Computed values

Task: estimate the DFT (LDA) result for anatase TiO2 with 1 Ba for Ti and 2 interstitial H in 16 formula units (lowest arrangement found, stress-free, space group C2, the ideal anatase cell's axes a ≤ b, single domain at 0 K and fixed strain) (remark: the same calculation in r2SCAN+rVV10 missed its lab check).
Answer: mean static permittivity 34.3, static permittivity along a 38.0, static permittivity along b 38.0 and static permittivity along c 27.0

Q: What does ωB97M-V//ωB97X-D3(BJ) give for the gas-phase ion-pair formation e⁻ + CH2NHMe → NHMe⁺ (rearranged) + CH2⁻ + e⁻ (parent molecule: methylaminomethyl radical) (remark: not checked against measurements)?
A: The thermochemical threshold energy at 0 K is 9.56 eV.